DFT results

1. rhombohedral PbB<sub>2</sub>ZrO<sub>6</sub> [R-3, rhombohedral]: MACE-MPA-0 (machine-learned potential) elastic constant C44 34.49 GPa, Poisson's ratio (Hill average) 0.316, longitudinal speed of sound in a polycrystal 5.440 km/s, transverse speed of sound in a polycrystal 2.824 km/s, elastic Debye temperature 401.8 K
2. tetragonal NbRu<sub>2</sub>Ag [P4/mmm, tetragonal]: PET-OMat-S (machine-learned potential) elastic constant C44 151.3 GPa, Poisson's ratio (Hill average) 0.299, longitudinal speed of sound in a polycrystal 5.663 km/s, transverse speed of sound in a polycrystal 3.033 km/s, elastic Debye temperature 404.5 K
3. tetragonal Ir<sub>2</sub>Pt<sub>2</sub>Ni<sub>3</sub>Al<sub>7</sub> [P4/mmm, tetragonal]: MACE-MPA-0 (machine-learned potential) elastic constant C44 96.71 GPa, Poisson's ratio (Hill average) 0.351, longitudinal speed of sound in a polycrystal 5.352 km/s, transverse speed of sound in a polycrystal 2.566 km/s, elastic Debye temperature 363.0 K
4. rhombohedral V<sub>2</sub>Mn<sub>3</sub>CoSn<sub>2</sub> [R3m, rhombohedral]: DFT (PBEsol) elastic constant C44 95.35 GPa, Poisson's ratio (Hill average) 0.307, longitudinal speed of sound in a polycrystal 6.211 km/s, transverse speed of sound in a polycrystal 3.279 km/s, elastic Debye temperature 464.7 K
5. trigonal Cd<sub>4</sub>HgZnTe<sub>6</sub> [P3m1, trigonal]: Stillinger-Weber (force field) elastic constant C44 16.40 GPa, Poisson's ratio (Hill average) 0.314, longitudinal speed of sound in a polycrystal 3.351 km/s, transverse speed of sound in a polycrystal 1.745 km/s, elastic Debye temperature 181.5 K
6. trigonal SrMnSeO<sub>6</sub> [P312, trigonal]: MACE-MPA-0+D3(BJ) (machine-learned potential) elastic constant C44 43.76 GPa, Poisson's ratio (Hill average) 0.295, longitudinal speed of sound in a polycrystal 6.065 km/s, transverse speed of sound in a polycrystal 3.269 km/s, elastic Debye temperature 464.1 K
7. trigonal Li<sub>9</sub>Mg<sub>2</sub>ZnO<sub>3</sub> [P-3m1, trigonal]: MACE-MPA-0 (machine-learned potential) elastic constant C44 23.78 GPa, Poisson's ratio (Hill average) 0.247, longitudinal speed of sound in a polycrystal 6.496 km/s, transverse speed of sound in a polycrystal 3.766 km/s, elastic Debye temperature 524.5 K
8. hexagonal Ti<sub>4</sub>PbSiN<sub>2</sub> [P-6m2, hexagonal]: PET-OMat-S (machine-learned potential) elastic constant C44 81.48 GPa, Poisson's ratio (Hill average) 0.289, longitudinal speed of sound in a polycrystal 5.985 km/s, transverse speed of sound in a polycrystal 3.260 km/s, elastic Debye temperature 450.9 K